First-principles data

formula	space group	system	functional	remark	result
NiFeSb	R3m	-	r2SCAN	-	largest local spin magnetic moment μ_spin 3.294 μB
GeSb2Se4	R3m	2D slab, 2 layers	r2SCAN	doubtful	work function Φ 5.79 eV
CSi3	P3m1	-	PBEsol	-	lattice parameter a 3.373 Å; unit-cell edge length c 5.905 Å; crystallographic density Dx 2.748 g/cm3; mean nearest-neighbor separation 2.023 Å; minimum interatomic distance 1.916 Å
SnBiSbSe4	R3m	neutral antisite Sn on the Se sublattice (Sn_Se) (next to 3 Bi and 3 Sb), 28-atom cell, from the pure elements	SCAN	doubtful: it includes the strain energy of another functional's geometry	formation enthalpy 1.75 eV